DFT results

Crystal	Symmetry	Case	experiment	Method	Remark	Result
tetragonal MnLi3Zn4	P4/mmm	lattice parameters set to MnAg3Zn4 values	-	PBEsol	-	average DOS within approximately ±0.2 eV of the Fermi level 0.400 states/eV per atom; spin polarisation of the electronic states near the Fermi level -22.50 %; maximum atom-resolved spin moment 2.715 μ_B; magnetocrystalline anisotropy energy (MAE, easy axis positive) 0.059 meV per atom; magnetocrystalline anisotropy energy density (positive for an easy axis) 0.648 MJ/m³; M_orb for the most magnetic atomic species 0.012 μ_B
rhombohedral Hg2CrAl3O8	R-3m	-	-	PBEsol+U	-	m_e* 0.23 m_e
tetragonal Cs2SnCl5Br	I4mm	-	-	PBEsol	-	bulk modulus K 11 GPa
trigonal TiW3S4Se4	P3m1	-	-	r2SCAN+D3(BJ)	-	C33 51.90 GPa; C44 13.12 GPa; Poisson's ratio (Voigt–Reuss–Hill average) 0.234
rhombohedral NaAlS2	R-3m	-	-	v2-sregTM	doubtful	directionally averaged hole effective mass (harmonic mean) 0.811 m_e
monoclinic C2H8CdI2N4Se2	P21/c	-	-	DD-RSH-CAM	-	theoretical band gap 5.22 eV
L12 Pd3Sn	Pm-3m	-	-	LDA	-	formation energy per atom -0.55 eV atom⁻¹
triclinic C12H12N2Te2	P-1	-	-	rVV10	-	theoretical lowest direct bandgap 1.123 eV
VMo2Si3C6	P3m1	+2% uniaxial strain along [1-100]	-	LDA	-	average DOS within approximately ±0.4 eV of the Fermi level 0.327 states/eV per atom
orthorhombic Mg3YTe4	Cmmm	-	-	PBEsol	-	minimum optical phonon frequency ω_min at the Γ point (imaginary modes negative) 40.89 cm-1
Pt5Ni	Cmmm	-	-	r²SCAN	-	lattice parameter a 3.878 Å; unit cell dimension b 11.66 Å; c 3.895 Å; density 19.49 g cm⁻³; average nearest-neighbor distance ⟨d_NN⟩ 2.705 Å
cubic perovskite BaTiO3	-	-	band gap = 3.41 eV (thermal gap from high-temperature equilibrium conductivity (above 600 C), conductivity minimum vs PO2)	AK13	-	theoretical band gap 2.22 eV
Ir2Pt3Cu2	R3m	-	-	PET-OMat-S (machine-learned potential)	-	volume per atom 14.4 Å³ per atom
Au5AsS4	P-1	-	-	optPBE-vdW	doubtful: it includes the strain energy of another functional's geometry	formation energy per atom -0.01 eV atom⁻¹
rhombohedral Ga2Al2BAs5	R3m	-2.4% strain applied along the [0001] axis	-	HSE06	-	volume per atom 20.7 Å³ per atom
CrRh2Se4	C2/m	spins up-up-down	-	HSE06	-	maximum atom-resolved spin moment 3.366 μ_B